Simulation summary

## Rb2MoO6Se (space group No. 62)
r²SCAN shifted to the HSE06 gap results
index of refraction along a at a wavelength of 589 nm: 1.89
refractive index along the b axis at 589 nm: 1.93
refractive index along the c axis at 589 nm: 1.87

## CeAu2Cl6 (cerium gold chloride) (space group No. 15)
r²SCAN+rVV10 results
NN Au–Cl separation: 2.30 Å
NN Ce–Cl separation: 2.52 Å